Calculated properties

Crystal, Symmetry, System, Method, Remark, Substitution energy [eV]
ordered W0.5Mo0.5S1.5Te0.5, "P3m1, #156", "gallium at the tungsten position (next to 3 S and 3 Te), 1 out of 6", PBE+D3(BJ), -, 2.93
Al2PAs, R3m, "Ge substituting for As, 1 in 7", DFT-PBE, -, 2.00
ordered In0.25Ga0.75Se0.75S0.25, "P3m1, #156", "mercury at the indium position, 1 out of 4", DFT (LDA), doubtful: it includes the strain energy of another functional's geometry, 1.27
ordered Sn0.375Si0.625, "P1, #1", "antimony at the silicon position (site 4 of 5), 1 out of 20", PET-OMAD-S (machine-learned potential), -, 0.26
Cu2LaSb4Y, "P4mm, #99", "zirconium at the lanthanum position, 1 out of 4", DFT (LDA), doubtful: it includes the strain energy of another functional's geometry, 1.74
defect chalcopyrite CdIn2Te4, -, "antimony at the cadmium position, 1 out of 5", MACE-MPA-0 (machine-learned potential), -, 1.78
PtS4Sn, "P3m1, #156", "indium at the tin position (site 1 of 2), 1 out of 6", PBE+D3(BJ), -, 0.70
ordered InP0.5As0.25Sb0.25, "P1, #1", "tin at the antimony position, 1 out of 4", DFT-PBEsol, -, 0.77
Ag2InGaTe4, I-4, "Ge substituting for Ga, 1 in 4", PET-OMat-S (machine-learned potential), -, 1.09
diamond-cubic Ge, Fd-3m, "Ga substituting for Ge, 1 in 32", DFT-PBEsol, doubtful: it includes the strain energy of another functional's geometry, -0.01
S2Se2TaW, "P3m1, #156", "yttrium at the tantalum position (next to 3 S and 3 Se), 1 out of 6", PET-OMat-S (machine-learned potential), doubtful: it includes the strain energy of another functional's geometry, 0.05
InN3Sc2, "P-3m1, #164", "mercury at the indium position, biaxial ε∥ = +3% in (0001) ({111} in cubic indices), 1/4 substitution", PET-OMat-S (machine-learned potential), -, 3.06
BaNbO3, "P6_3/mmc, #194", "cesium at the barium position (site 1 of 2), 1 out of 6", MACE-MPA-0 (machine-learned potential), -, 2.12
ordered Ba0.5Sr0.5Bi3, "P4/mmm, #123", "calcium at the barium position, 1 out of 4", PET-MAD-S 1.6 (machine-learned potential), -, 0.44
Ti4CN3, R-3m, "Cl substituting for C, 1 in 4", SevenNet-0 (machine-learned potential), -, 0.40
ordered Sc0.5Al0.5N, "P-3m1, #164", "cadmium at the aluminum position (site 1 of 2), 1 out of 12", MACE-MPA-0 (machine-learned potential), -, 5.14